Relaxed structures from a DFT study of a Ge vacancy near the interface of SiO2 on Si0.75Ge0.25(110) strained to Si

They can include metastable forms and reference structures, such as a clean host or a free molecule. Learned potentials proposed many of the starting structures, and made any amorphous part.

A periodic cell (Ge23H6O73Si128, charge -1, net moment 1 μB), relaxed in r2SCAN:
230
Lattice="10.8886 0 0 0 11.5491 0 -0.1192 0.8476 31.2664" pbc="T T T"
Si 1.502 0.336 0.635
Si 1.516 4.104 0.556
Si 7.979 6.099 0.612
Si 7.939 2.178 0.677
Si 2.87 6.049 0.695
Si 1.475 7.913 0.662
Si 2.736 9.897 0.733
Si 2.907 2.216 0.8
Si 6.717 8.052 0.838
Si 8.079 9.955 0.807
Si 6.636 0.233 0.888
Si 6.692 4.157 0.851
Si 0.006 0.323 2.524
Si 9.495 2.223 2.507
Si 0.021 4.141 2.472
Si 9.493 6.046 2.469
Ge 0.02 7.97 2.581
Si 9.539 9.944 2.631
Si 4.029 6.065 2.735
Si 3.992 9.926 2.727
Si 5.354 0.269 2.819
Si 4.051 2.204 2.815
Ge 5.414 4.146 2.831
Ge 5.401 8.014 2.8
Si 8.166 2.218 4.535
Si 1.276 4.184 4.518
Si 8.202 6.07 4.513
Si 1.23 0.297 4.571
Si 2.666 6.069 4.631
Si 1.295 7.968 4.633
Ge 8.186 9.926 4.624
Si 6.786 0.314 4.66
Ge 2.611 2.225 4.671
Si 6.857 4.154 4.691
Si 6.818 7.97 4.691
Ge 2.642 9.928 4.67
Si 10.844 0.276 6.549
Ge 10.86 4.178 6.534
Si 4.072 6.067 6.543
Si 9.487 6.119 6.496
Si 5.457 0.29 6.606
Ge 4.068 2.237 6.622
Ge 9.453 2.199 6.58
Si 5.468 4.17 6.589
Si 5.423 8.001 6.597
Si 10.861 8.009 6.58
Si 4.073 9.933 6.605
Si 9.503 9.918 6.613
Ge 1.326 0.308 8.521
Si 6.779 0.304 8.549
Si 1.318 4.132 8.527
Si 6.761 4.13 8.537
Ge 2.709 6.076 8.519
Ge 8.107 6.094 8.457
Si 1.336 8.031 8.512
Si 8.13 9.931 8.534
Si 8.121 2.224 8.609
Si 2.696 2.253 8.566
Si 6.725 8.039 8.562
Si 2.731 9.918 8.55
Ge 9.532 6.094 10.428
Si 9.503 9.943 10.448
Ge 5.413 0.318 10.52
Si 10.829 0.322 10.494
Si 3.997 2.239 10.507
Si -0.036 4.11 10.46
Ge 5.415 4.154 10.509
Si 4.056 6.11 10.488
Si 5.401 8.028 10.525
Si 0 8.055 10.456
Si 4.016 9.923 10.533
Si 9.45 2.227 10.609
Si 2.642 2.222 12.424
Si 1.262 4.118 12.416
Ge 2.636 6.087 12.408
Ge 8.135 6.081 12.418
Si 6.765 8.036 12.448
Si 1.283 8.062 12.433
Ge 8.163 9.957 12.426
Si 1.263 11.876 12.44
Si 6.79 0.355 12.489
Si 6.787 4.113 12.464
Si 2.652 9.96 12.47
Si 8.174 2.246 12.683
Si 4.049 2.203 14.301
Ge 4.128 6.114 14.338
Si 9.538 6.113 14.34
Si 5.419 4.102 14.357
Si -0.02 4.176 14.399
Si -0.051 8.046 14.376
Si 5.445 8.075 14.391
Si 4.034 9.946 14.393
Si 9.477 9.951 14.425
Si 5.401 11.855 14.374
Ge 10.813 11.932 14.466
Ge 9.376 2.374 15.039
Si 1.554 4.177 16.135
Si 6.857 3.858 16.164
Ge 8.019 5.987 16.168
Si 6.742 0.465 16.277
Si 2.8 2.197 16.27
Si 2.789 6.102 16.274
Si 8.014 10.029 16.262
Si 1.412 11.853 16.332
Ge 1.326 8.008 16.35
Si 6.701 8.05 16.388
Si 2.747 9.933 16.374
Si 9.792 2.384 17.756
Si 0.258 4.268 18.004
Si 9.525 5.96 17.974
Si 5.534 4.056 18.131
Si 9.402 10.018 18.118
Si 4.118 2.199 18.228
Si 4.114 5.959 18.181
Si 10.637 8.009 18.177
Si -0.021 11.848 18.184
Si 5.444 11.807 18.217
Si 5.293 7.955 18.345
Si 3.989 9.981 18.391
O 8.55 2.797 18.794
O 8.662 5.499 19.318
H 3.188 2.263 19.398
O 6.44 4.091 19.535
O 1.025 4.38 19.477
O 8.567 10.123 19.548
O 6.429 11.714 19.547
O 3.22 5.859 19.569
O 0.788 11.673 19.626
Si 8.044 4.051 19.716
O 3.029 10.258 19.73
O 6.139 7.684 19.761
Si 1.94 5.351 20.399
Si 0.243 7.932 20.446
Si 7.447 10.85 20.443
Si 1.684 10.677 20.541
O 1.105 6.632 20.922
O 0.928 9.313 20.969
H 9.816 7.863 21.111
O 8.514 3.849 21.253
Si 6.136 8.176 21.288
O 6.699 9.693 21.302
O 8.111 11.881 21.505
O 2.417 4.534 21.704
O 4.655 8.211 21.968
O 1.904 11.422 21.957
O 6.982 7.163 22.248
O 4.893 3.913 22.484
O 3.009 2.091 22.552
Si 3.3 3.672 22.709
Si 8.77 4.482 22.716
O 9.184 6.059 22.81
Si 7.677 0.78 22.993
O 6.526 1.908 22.974
Si 2.043 0.948 23.146
O 9.966 3.672 23.427
Si 8.14 7.167 23.391
Si 6.057 3.365 23.476
O 7.359 4.318 23.517
Si 4.486 8.305 23.575
O 8.47 8.762 23.611
O 0.653 1.602 23.658
O 8.964 1.274 23.812
O 7.057 11.068 23.756
O 3.284 9.296 23.958
H 0.449 9.563 24.127
Si 10.177 2.259 24.185
O 4.111 6.842 24.183
O 5.877 8.83 24.234
O 2.947 4.022 24.263
Si 7.289 9.614 24.374
O 2.681 11.759 24.445
O 7.886 6.717 24.95
O 0.861 9.85 24.945
O 5.395 3.311 24.967
Si 2.434 10.238 24.962
Si 3.945 3.789 25.526
Si 3.615 6.678 25.723
O 10.124 2.503 25.793
O 2.015 6.919 25.837
O 7.657 9.84 25.936
O 10.287 7.106 26.112
Si 8.816 6.423 26.247
O 9.059 4.829 26.349
O 4.038 5.22 26.286
H 6.732 12.184 26.387
O 3.354 2.664 26.512
O 2.917 10.044 26.499
O 4.375 7.826 26.557
Si 0.809 7.041 26.902
Si 6.834 10.833 26.938
Si 9.48 3.403 26.975
O 5.376 10.217 27.167
Si 4.106 9.256 27.265
O 8.098 7.014 27.573
O 8.158 2.763 27.674
O 1.422 1.321 27.784
Si 2.701 2.293 27.933
O 0.878 5.782 27.899
O 1.024 8.317 27.86
O 10.517 3.572 28.21
O 7.534 10.887 28.394
O 9.914 12.041 28.551
O 2.219 3.656 28.672
O 9.717 9.441 28.728
Si 0.826 4.471 28.812
O 3.873 8.879 28.827
O 3.771 1.5 28.859
O 7.421 4.949 28.935
Si 7.485 3.351 29.027
Si 7.433 6.551 28.968
Si 0.397 9.191 29.046
Si 0.59 12.135 28.957
O 5.956 2.855 29.115
O 5.92 7.131 29.075
O 1.158 10.624 29.113
Si 8.968 10.831 29.088
Si 4.777 7.991 29.845
Si 4.816 2.081 29.945
O 8.32 7.009 30.264
O 0.709 1.342 30.387
O 8.334 2.923 30.353
O 0.588 4.853 30.368
O 0.527 8.524 30.512
O 3.791 6.998 30.666
O 8.852 10.943 30.691
O 5.522 0.923 30.821
O 5.532 9.013 30.843
O 3.999 3.071 30.93
H 3.567 10.761 30.863
H 5.597 5.034 31.001

A periodic cell (Ge23H6O73Si128, charge -4), relaxed in r2SCAN:
230
Lattice="10.8886 0 0 0 11.5491 0 -0.1192 0.8476 31.2664" pbc="T T T"
Si 1.503 0.336 0.638
Si 7.971 2.174 0.64
Si 1.515 4.108 0.555
Si 7.988 6.088 0.627
Si 2.877 6.048 0.694
Si 1.479 7.912 0.665
Si 2.741 9.896 0.733
Si 2.91 2.218 0.791
Si 6.726 8.044 0.849
Si 8.085 9.948 0.816
Si 6.651 0.239 0.863
Si 6.711 4.141 0.852
Si 0.018 0.322 2.517
Si 9.504 2.217 2.456
Si 0.031 4.131 2.46
Si 9.505 6.036 2.472
Ge 0.031 7.964 2.583
Si 9.551 9.941 2.631
Si 4.041 6.057 2.727
Si 4.006 9.921 2.721
Si 5.375 0.264 2.798
Si 4.065 2.197 2.799
Ge 5.43 4.137 2.83
Ge 5.413 8.006 2.806
Si 8.203 2.201 4.493
Si 1.29 4.172 4.515
Si 8.22 6.052 4.522
Si 1.243 0.29 4.569
Si 6.808 0.311 4.644
Si 2.684 6.055 4.628
Si 1.315 7.958 4.637
Ge 8.207 9.918 4.629
Ge 2.633 2.215 4.665
Si 6.882 4.13 4.687
Si 6.842 7.956 4.694
Ge 2.661 9.922 4.67
Si -0.018 0.274 6.548
Ge 0.002 4.155 6.537
Si 4.101 6.051 6.538
Si 9.514 6.096 6.498
Si 5.491 0.279 6.606
Ge 4.093 2.224 6.626
Ge 9.459 2.187 6.552
Si 5.502 4.154 6.597
Si -0.006 7.99 6.582
Si 5.453 7.986 6.6
Si 4.104 9.92 6.605
Si 9.536 9.91 6.615
Ge 1.35 0.29 8.526
Si 1.345 4.117 8.537
Si 6.801 4.1 8.548
Ge 2.746 6.055 8.523
Ge 8.146 6.069 8.466
Si 1.365 8.012 8.516
Si 2.759 9.9 8.547
Si 8.166 9.92 8.536
Si 6.816 0.297 8.551
Si 2.725 2.236 8.577
Si 8.181 2.205 8.588
Si 6.774 8.021 8.554
Si -0.025 0.315 10.502
Ge 5.464 0.298 10.54
Si 4.041 2.219 10.515
Si -0.002 4.071 10.47
Ge 5.481 4.122 10.547
Si 4.114 6.083 10.488
Ge 9.564 6.061 10.454
Si 0.023 8.035 10.462
Si 5.444 8.004 10.506
Si 4.067 9.896 10.517
Si 9.532 9.932 10.461
Si 9.456 2.204 10.59
Si 2.66 2.2 12.415
Ge 2.658 6.051 12.375
Ge 8.142 6.051 12.442
Si 1.324 8.036 12.434
Si 6.78 8.017 12.449
Si 2.688 9.943 12.436
Ge 8.175 9.944 12.44
Si 6.9 0.421 12.482
Si 6.904 4.006 12.49
Si 1.27 4.103 12.453
Si 1.296 11.834 12.459
Si 8.451 2.22 12.8
Ge 10.638 0.634 14.324
Si 4.065 2.183 14.311
Si 10.654 3.832 14.257
Si 5.447 4.082 14.341
Si 9.625 5.984 14.308
Ge 4.114 6.071 14.332
Si 10.82 7.996 14.35
Si 5.447 11.843 14.341
Si 5.422 8.049 14.384
Si 4.046 9.948 14.38
Si 9.577 9.979 14.385
Ge 8.385 2.204 15.79
Si 1.382 4.097 16.023
Ge 8.075 6.044 16.145
Si 2.734 2.183 16.242
Si 6.81 4.023 16.243
Si 2.698 6.004 16.238
Si 8.071 9.95 16.21
Si 1.296 11.867 16.225
Ge 1.329 7.982 16.315
Si 2.686 9.964 16.34
Si 6.815 11.923 16.255
Si 6.717 8.034 16.36
Si 9.617 2.334 17.955
Si 0.183 4.178 17.978
Si 9.52 5.934 17.995
Si 9.414 10.003 18.102
Si 4.11 2.198 18.172
Si 5.468 4.112 18.177
Si 4.036 5.977 18.154
Si 10.652 7.989 18.177
Si 5.454 11.811 18.168
Si -0.034 11.853 18.173
Si 5.27 7.957 18.298
Si 3.987 9.995 18.331
O 8.577 2.74 19.209
O 8.633 5.504 19.349
H 3.22 2.203 19.378
O 1.016 4.341 19.443
O 8.54 10.121 19.529
O 6.379 4.14 19.589
O 3.131 5.96 19.555
O 0.796 11.62 19.617
O 6.388 11.725 19.555
O 3.079 10.263 19.73
Si 7.975 4.104 19.829
O 6.099 7.68 19.753
Si 1.888 5.342 20.358
Si 0.253 7.928 20.441
Si 7.429 10.86 20.411
Si 1.718 10.652 20.516
O 1.013 6.569 20.961
O 1.011 9.271 20.997
H 9.831 7.932 21.133
Si 6.127 8.194 21.261
O 6.694 9.708 21.306
O 8.333 4.026 21.409
O 8.095 11.884 21.496
O 2.441 4.52 21.653
O 1.92 11.435 21.94
O 4.653 8.23 21.972
O 6.979 7.207 22.265
O 4.919 3.974 22.527
O 3.064 2.103 22.568
Si 3.318 3.697 22.684
Si 8.73 4.57 22.844
O 9.186 6.132 22.945
Si 7.686 0.824 22.966
O 6.57 1.986 22.978
Si 2.061 0.967 23.115
O 9.963 3.721 23.445
Si 8.115 7.253 23.425
Si 6.068 3.412 23.529
O 0.68 1.657 23.629
Si 4.485 8.336 23.568
O 8.45 8.847 23.623
O 7.359 4.369 23.721
O 8.995 1.289 23.778
O 7.028 11.151 23.773
O 3.268 9.307 23.958
H 0.442 9.609 24.098
Si 10.193 2.291 24.16
O 2.929 4.058 24.236
O 4.129 6.871 24.189
O 5.855 8.897 24.245
Si 7.261 9.692 24.373
O 2.665 11.775 24.437
O 0.847 9.864 24.931
O 5.35 3.288 24.993
O 7.84 6.83 24.996
Si 2.42 10.257 24.952
Si 3.901 3.801 25.512
Si 3.608 6.698 25.715
O 10.127 2.534 25.774
O 2.006 6.943 25.813
O 7.641 9.906 25.936
O 10.28 7.145 26.106
O 9.055 4.877 26.317
O 4.011 5.233 26.276
Si 8.803 6.474 26.251
H 6.707 12.234 26.45
O 3.285 2.682 26.489
O 2.901 10.056 26.492
O 4.356 7.84 26.568
Si 9.468 3.443 26.942
Si 0.805 7.06 26.887
Si 6.814 10.868 26.961
O 5.354 10.243 27.155
Si 4.09 9.275 27.268
O 8.137 2.797 27.615
O 8.115 7.047 27.596
O 1.391 1.328 27.775
Si 2.67 2.299 27.924
O 0.88 5.789 27.866
O 1.034 8.326 27.853
O 10.492 3.608 28.189
O 7.519 10.874 28.413
O 9.895 12.039 28.549
O 2.195 3.662 28.661
O 9.719 9.439 28.707
O 3.756 1.506 28.828
Si 0.81 4.491 28.803
O 3.874 8.906 28.83
O 7.388 4.963 28.884
O 5.925 2.865 29.049
Si 7.455 3.365 28.98
Si 7.424 6.562 28.974
Si 0.398 9.194 29.043
Si 0.572 12.139 28.958
O 5.915 7.155 29.056
O 1.15 10.63 29.092
Si 8.962 10.82 29.095
Si 4.776 8.005 29.849
Si 4.808 2.088 29.917
O 8.308 2.918 30.285
O 8.316 6.996 30.264
O 0.705 1.345 30.379
O 0.585 4.882 30.351
O 0.532 8.526 30.5
O 3.785 7.003 30.642
O 8.866 10.913 30.692
O 5.541 0.939 30.778
O 5.542 9.014 30.843
H 3.557 10.764 30.849
O 3.987 3.075 30.894
H 5.626 5.034 30.989

A periodic cell (Ge23H6O73Si128, charge -4), relaxed in r2SCAN:
230
Lattice="10.8886 0 0 0 11.5491 0 -0.1192 0.8476 31.2664" pbc="T T T"
Si 1.477 0.319 0.635
Si 1.489 4.087 0.56
Si 7.957 6.066 0.626
Si 7.907 2.154 0.664
Si 2.842 6.028 0.712
Si 1.449 7.894 0.678
Si 2.709 9.876 0.74
Si 2.88 2.197 0.789
Si 8.055 9.932 0.826
Si 6.608 0.21 0.875
Si 6.66 4.132 0.851
Si 6.706 8.026 0.858
Si 10.876 0.318 2.507
Si 9.469 2.214 2.456
Si -0.002 4.128 2.454
Si 9.469 6.033 2.474
Ge -0.006 7.961 2.592
Si 9.516 9.94 2.635
Si 4.004 6.063 2.739
Si 3.967 9.915 2.726
Si 5.33 0.259 2.806
Si 4.024 2.194 2.795
Ge 5.385 4.137 2.832
Ge 5.382 8.004 2.813
Si 1.218 0.303 4.535
Si 8.149 2.227 4.463
Si 1.268 4.204 4.488
Si 8.183 6.086 4.52
Si 6.774 0.327 4.631
Si 2.648 6.082 4.634
Si 1.278 7.971 4.636
Ge 8.173 9.94 4.635
Ge 2.592 2.235 4.655
Si 6.852 4.17 4.678
Si 6.809 7.983 4.7
Ge 2.62 9.931 4.672
Si 10.848 0.307 6.514
Ge 9.463 2.241 6.475
Ge -0.019 4.223 6.513
Si 4.078 6.126 6.518
Si 9.479 6.157 6.493
Si 5.454 0.321 6.585
Ge 4.08 2.287 6.604
Si 5.464 4.228 6.575
Si 10.86 8.035 6.587
Si 5.43 8.052 6.606
Si 4.072 9.974 6.601
Si 9.512 9.955 6.615
Si 8.096 2.29 8.443
Ge 1.344 0.369 8.474
Si 6.78 0.353 8.514
Si 1.343 4.197 8.484
Si 6.761 4.206 8.507
Ge 2.734 6.137 8.504
Ge 8.107 6.166 8.459
Si 1.344 8.088 8.514
Si 2.733 9.974 8.547
Si 8.158 9.998 8.547
Si 2.717 2.312 8.553
Si 6.735 8.137 8.564
Si 9.466 2.301 10.331
Si -0.04 0.415 10.42
Si 0 4.184 10.412
Ge 9.558 6.167 10.425
Ge 5.412 0.362 10.489
Si 4.037 2.31 10.482
Ge 5.461 4.223 10.518
Si 4.125 6.213 10.456
Si 0.024 8.133 10.476
Si 5.41 8.148 10.533
Si 9.532 10.023 10.472
Si 3.951 10.019 10.573
Si 8.223 2.232 12.324
Si 1.395 4.298 12.315
Si 6.801 0.367 12.439
Si 2.693 2.335 12.394
Ge 8.145 6.136 12.419
Ge 2.723 6.252 12.37
Si 1.092 0.625 12.464
Si 6.843 4.139 12.482
Si 6.767 8.101 12.469
Si 1.284 8.182 12.472
Ge 8.218 10.002 12.494
Si 2.543 10.163 12.532
Ge 10.184 1.997 13.722
Si 0.077 4.211 14.229
Si 4.084 2.219 14.303
Ge 4.172 6.092 14.336
Si 9.537 6.112 14.349
Si 5.515 4.079 14.431
Si 5.412 8.106 14.411
Si 10.815 8.094 14.417
Si 4.013 10.022 14.408
Si 5.469 11.884 14.386
Si 9.45 10.028 14.582
Ge 9.769 0.78 15.746
Si 1.519 4.123 16.086
Si 6.99 3.699 16.224
Ge 8.013 5.895 16.188
Si 6.94 11.972 16.236
Si 2.782 2.161 16.254
Si 2.772 6.054 16.258
Si 7.934 9.839 16.34
Si 6.662 7.919 16.409
Ge 1.339 7.989 16.366
Si 2.657 9.997 16.373
Si 1.273 11.906 16.419
Si 9.799 2.222 17.942
Si 0.222 4.147 17.969
Si 9.537 5.886 17.989
Si 5.566 4.038 18.1
Si 5.525 11.797 18.122
Si 4.162 2.172 18.175
Si 4.099 5.903 18.177
Si 10.663 7.95 18.224
Si 9.416 9.971 18.165
Si 5.235 7.914 18.327
Si 4.007 10.006 18.337
Si 0.062 11.787 18.415
O 8.576 2.662 19.006
H 3.258 2.182 19.372
O 1.053 4.263 19.425
O 8.697 5.411 19.356
O 6.435 4.064 19.549
O 6.443 11.669 19.519
O 3.212 5.793 19.584
O 8.581 10.05 19.617
Si 8.031 3.99 19.765
O 6.081 7.681 19.773
O 3.151 10.298 19.767
O 0.774 11.494 19.888
Si 1.933 5.228 20.365
Si 7.439 10.817 20.437
Si 0.334 7.846 20.482
Si 1.82 10.544 20.656
O 1.058 6.457 20.95
O 1.202 9.104 21.064
H 9.931 7.899 21.204
O 8.43 3.842 21.339
Si 6.107 8.173 21.287
O 6.67 9.688 21.333
O 8.082 11.859 21.514
O 2.425 4.392 21.667
O 4.637 8.206 22.005
O 2.023 11.277 22.099
O 6.963 7.161 22.258
O 4.912 3.884 22.521
O 3.075 2.008 22.622
Si 3.318 3.604 22.708
Si 8.753 4.464 22.774
O 9.165 6.04 22.862
Si 7.682 0.755 23.001
O 6.535 1.886 23.035
Si 2.084 0.884 23.211
O 9.979 3.652 23.444
Si 8.115 7.157 23.404
Si 6.063 3.341 23.53
O 7.368 4.286 23.627
Si 4.486 8.293 23.606
O 8.467 8.746 23.635
O 0.679 1.573 23.657
O 8.99 1.24 23.798
O 7.067 11.055 23.792
O 3.297 9.285 24.026
H 0.492 9.495 24.112
Si 10.196 2.229 24.18
O 2.934 3.998 24.25
O 4.106 6.825 24.206
O 5.877 8.813 24.267
Si 7.289 9.597 24.397
O 2.67 11.748 24.567
O 0.849 9.817 24.943
O 5.368 3.285 25.008
O 7.844 6.714 24.966
Si 2.421 10.21 25.02
Si 3.906 3.762 25.531
Si 3.585 6.656 25.735
O 10.121 2.477 25.791
O 1.986 6.915 25.827
O 7.652 9.817 25.962
O 10.257 7.084 26.104
O 9.044 4.807 26.335
O 3.984 5.192 26.296
Si 8.786 6.4 26.251
H 6.704 12.152 26.407
O 3.299 2.634 26.5
O 4.345 7.789 26.587
O 2.871 9.993 26.561
Si 0.777 7.01 26.897
Si 9.458 3.377 26.966
Si 6.81 10.801 26.958
O 5.348 10.179 27.154
Si 4.082 9.218 27.301
O 8.128 2.739 27.645
O 8.079 6.987 27.581
O 1.382 1.28 27.768
Si 2.662 2.25 27.927
O 0.861 5.725 27.852
O 0.983 8.268 27.876
O 10.483 3.546 28.209
O 7.497 10.852 28.416
O 9.878 12.003 28.541
O 2.184 3.615 28.661
O 9.68 9.408 28.726
O 3.742 1.457 28.833
Si 0.799 4.44 28.81
O 7.37 4.917 28.89
O 3.857 8.854 28.856
Si 7.442 3.319 29.005
Si 7.403 6.517 28.976
Si 0.555 12.099 28.953
O 5.915 2.813 29.068
O 5.894 7.108 29.07
Si 0.359 9.154 29.06
O 1.121 10.586 29.09
Si 8.937 10.799 29.105
Si 4.785 2.045 29.929
Si 4.761 7.958 29.875
O 8.293 2.898 30.321
O 0.57 4.854 30.348
O 8.296 6.962 30.261
O 0.685 1.312 30.369
O 0.49 8.498 30.52
O 3.769 6.963 30.672
O 8.836 10.913 30.7
O 5.5 0.886 30.79
O 3.965 3.04 30.895
O 5.523 8.984 30.851
H 3.531 10.739 30.861
H 5.577 5.017 30.988

A periodic cell (Ge23H6O73Si128, charge -3, net moment 1 μB), relaxed in r2SCAN:
230
Lattice="10.8886 0 0 0 11.5491 0 -0.1192 0.8476 31.2664" pbc="T T T"
Si 1.505 4.105 0.546
Si 1.492 0.332 0.627
Si 7.943 2.168 0.633
Si 7.97 6.084 0.623
Si 2.862 6.047 0.684
Si 1.462 7.909 0.656
Si 2.727 9.89 0.72
Si 2.9 2.213 0.78
Si 6.686 4.139 0.839
Si 6.713 8.041 0.843
Si 8.076 9.943 0.808
Si 6.633 0.225 0.856
Si 0.003 0.311 2.509
Si 9.491 2.209 2.451
Si 0.019 4.126 2.458
Si 9.489 6.029 2.466
Ge 0.012 7.956 2.574
Si 9.534 9.932 2.626
Si 4.022 6.052 2.719
Si 3.985 9.911 2.71
Si 5.349 0.255 2.786
Si 4.041 2.189 2.796
Ge 5.405 4.13 2.817
Ge 5.396 7.999 2.797
Si 8.167 2.195 4.469
Si 1.273 4.162 4.509
Si 8.198 6.044 4.509
Si 1.226 0.276 4.559
Si 6.78 0.296 4.629
Si 2.662 6.048 4.617
Si 1.29 7.947 4.625
Ge 8.182 9.908 4.617
Ge 2.61 2.203 4.662
Si 6.854 4.127 4.673
Si 6.819 7.947 4.685
Ge 2.639 9.907 4.655
Si 10.843 0.252 6.532
Ge 9.444 2.172 6.502
Ge 10.861 4.148 6.526
Si 4.07 6.041 6.528
Si 9.484 6.086 6.492
Si 5.456 0.26 6.582
Ge 4.068 2.211 6.618
Si 5.468 4.146 6.578
Si 5.428 7.97 6.59
Si 10.853 7.98 6.569
Si 4.075 9.901 6.588
Si 9.501 9.893 6.605
Ge 1.327 0.271 8.506
Si 6.776 0.273 8.523
Si 8.125 2.188 8.505
Si 1.318 4.104 8.527
Si 6.761 4.094 8.526
Ge 2.709 6.044 8.507
Ge 8.116 6.056 8.461
Si 1.332 7.997 8.499
Si 2.729 9.881 8.53
Si 8.131 9.898 8.528
Si 2.694 2.221 8.565
Si 6.732 8 8.556
Ge 9.542 6.05 10.444
Si 9.51 9.909 10.444
Si 10.84 0.291 10.479
Si 3.997 2.206 10.509
Si 9.434 2.181 10.463
Si -0.035 4.054 10.46
Ge 5.43 4.116 10.517
Si 4.049 6.058 10.485
Si 0.008 8.019 10.456
Si 5.39 7.98 10.51
Si 4.02 9.881 10.508
Ge 5.414 11.826 10.503
Si 6.869 0.386 12.413
Si 2.628 2.181 12.428
Si 6.873 3.997 12.43
Ge 2.603 6 12.399
Ge 8.118 6.037 12.428
Si 1.318 8.019 12.428
Si 6.753 7.999 12.436
Si 2.666 9.942 12.445
Ge 8.157 9.919 12.42
Si 1.176 4.038 12.494
Si 1.245 11.827 12.463
Si 8.382 2.191 12.569
Si 4.068 2.18 14.304
Si 5.471 4.066 14.322
Si 9.574 6.024 14.321
Ge 4.118 6.052 14.326
Si -0.048 7.984 14.347
Si 5.477 11.858 14.316
Ge 10.6 0.561 14.36
Si 10.585 3.887 14.396
Si 5.414 8.045 14.379
Si 9.557 9.931 14.37
Si 4.058 9.96 14.376
Ge 8.609 2.308 15.87
Si 1.4 4.096 16.083
Si 2.744 2.172 16.237
Si 6.878 4.041 16.205
Si 2.715 6.008 16.241
Ge 8.079 6.094 16.181
Si 8.098 9.957 16.218
Si 1.3 11.857 16.233
Si 6.931 11.983 16.176
Ge 1.344 7.985 16.322
Si 2.707 9.969 16.341
Si 6.708 8.068 16.362
Si 0.225 4.199 18.048
Si 9.543 5.947 18.027
Si 4.154 2.2 18.14
Si 9.694 2.351 18.068
Si 5.516 4.107 18.136
Si 4.08 5.981 18.138
Si 9.441 10.009 18.123
Si 5.543 11.847 18.101
Si 10.683 7.998 18.201
Si 0.003 11.854 18.204
Si 5.289 7.973 18.306
Si 4.049 10.031 18.305
O 8.614 2.745 19.282
H 3.295 2.189 19.369
O 8.653 5.511 19.371
O 1.066 4.372 19.491
O 8.568 10.116 19.547
O 6.451 11.746 19.499
O 6.402 4.138 19.557
O 3.215 5.931 19.557
O 0.864 11.626 19.618
O 3.188 10.356 19.717
O 6.113 7.692 19.756
Si 7.986 4.117 19.862
Si 1.967 5.362 20.389
Si 7.447 10.876 20.406
Si 0.343 7.959 20.459
Si 1.817 10.691 20.517
O 1.112 6.608 20.971
O 1.145 9.288 20.971
H 9.938 7.985 21.181
Si 6.136 8.212 21.266
O 6.68 9.736 21.287
O 8.286 4.068 21.448
O 8.095 11.903 21.492
O 2.506 4.546 21.683
O 1.986 11.471 21.939
O 4.663 8.233 21.976
O 7.005 7.234 22.262
O 3.122 2.126 22.593
O 4.973 4.001 22.57
Si 3.374 3.719 22.719
Si 8.746 4.587 22.877
Si 7.713 0.835 22.974
O 6.605 2.002 23.012
O 9.202 6.149 22.963
Si 2.111 0.991 23.13
O 9.994 3.727 23.426
Si 8.129 7.272 23.435
O 0.726 1.681 23.634
Si 6.107 3.422 23.58
Si 4.491 8.343 23.574
O 8.463 8.865 23.636
O 9.046 1.284 23.755
O 7.403 4.37 23.789
O 7.056 11.163 23.779
O 3.267 9.307 23.961
H 0.443 9.626 24.096
Si 10.226 2.301 24.152
O 4.143 6.877 24.198
O 5.862 8.915 24.24
O 2.962 4.077 24.263
Si 7.27 9.704 24.386
O 2.698 11.783 24.448
O 0.848 9.896 24.924
O 5.374 3.292 25.036
O 7.843 6.849 25.003
Si 2.426 10.265 24.953
Si 3.925 3.816 25.544
Si 3.623 6.707 25.726
O 10.133 2.546 25.765
O 2.02 6.949 25.825
O 7.631 9.914 25.953
O 10.287 7.147 26.11
O 9.056 4.884 26.318
O 4.034 5.25 26.302
Si 8.807 6.482 26.254
O 3.289 2.698 26.51
O 2.892 10.058 26.497
H 6.704 12.248 26.454
O 4.372 7.858 26.568
Si 9.468 3.447 26.935
Si 0.812 7.061 26.892
Si 6.803 10.883 26.97
O 5.34 10.268 27.171
Si 4.086 9.286 27.272
O 8.14 2.8 27.613
O 8.118 7.047 27.603
O 1.384 1.332 27.776
Si 2.663 2.303 27.934
O 0.886 5.79 27.873
O 1.029 8.328 27.859
O 10.489 3.609 28.187
O 7.505 10.889 28.425
O 9.884 12.044 28.545
O 2.187 3.658 28.686
O 9.705 9.444 28.702
O 3.745 1.502 28.836
Si 0.803 4.491 28.806
O 3.864 8.904 28.831
O 7.381 4.96 28.89
Si 7.455 3.362 28.976
Si 7.42 6.56 28.973
Si 0.384 9.198 29.04
Si 0.56 12.143 28.954
O 5.928 2.853 29.055
O 5.911 7.152 29.061
O 1.136 10.634 29.099
Si 8.953 10.826 29.092
Si 4.767 8.002 29.844
Si 4.805 2.08 29.916
O 8.306 2.921 30.291
O 8.31 6.99 30.269
O 0.686 1.347 30.379
O 0.562 4.88 30.355
O 0.508 8.528 30.5
O 3.777 7 30.642
O 8.865 10.917 30.693
O 5.529 0.922 30.773
O 5.527 9.013 30.843
H 3.547 10.755 30.84
O 3.993 3.066 30.904
H 5.602 5.032 30.978
